Calculated properties

Compound & Case & Functional & Remark & Binding energy (positive if bound) relative to 4 free H atoms (Fermi level at the CBM of 4H-SiC) [eV] \\
\hline
a Si vacancy with added 4 H near the interface of SiO2 on the polar faces of 4H-SiC & 3.2 Å into the 4H-SiC from interface 1, the Si face, (0001), of 4H-SiC against SiO2 & hybrid DFT (HSE06) & one site in one model; not checked against measurements & 13.14 \\